Q: What does r2SCAN+rVV10 give for W2Ta2O11 (space group R-3m)?
A: The average volume per atom is 15.3 Å³ per atom.